Simulation summary

compound & space group & system & functional & result \\
\hline
Ti10Al3Sb3 & Fmm2, No. 42 & - & r2SCAN & shear modulus 71 GPa; Young's modulus 179 GPa \\
YAu3Ga2 & Pnma, No. 62 & (011)-oriented surface & r2SCAN & workfunction 3.60 eV \\
Na3LaO3 & Pm-3m, No. 221 & - & r2SCAN & E_form -2.21 eV atom⁻¹ \\
MgMoO3 & Pnma, No. 62 & - & r2SCAN+U & magnetic moment per atom 0.00 Bohr magnetons per atom \\
Fe5Pt3 & Cmmm, No. 65 & - & r2SCAN+DMFT at 600 K with a fixed double counting & percentage of magnetic-ion-derived states at the poorer edge of the DMFT gap Eg, reported as 0 if Eg is zero or set by a wide band 0.00 %; site-averaged persistent magnetic moment μ_Fe in DMFT 2.25 Bohr magnetons \\
Ca2Al7 & R-3m & - & r2SCAN & shear modulus 33 GPa; Young's modulus 84 GPa \\
Na6Be8O11 & P-1 & - & derived from diffusion Monte Carlo on cohesion (with LDA's fixed nodes) and from the RPA on formation and cohesion (on r2SCAN's orbitals) & cohesive energy missed by the RPA 0.19 eV atom⁻¹ \\
EuMoO4 & I4_1/a, No. 88 & - & r2SCAN+U+rVV10 & crystallographic density Dx 6.42 g cm⁻³; energy above the lowest-energy combination of other phases -52 meV per atom; DOS at EF 0.58 per eV per atom \\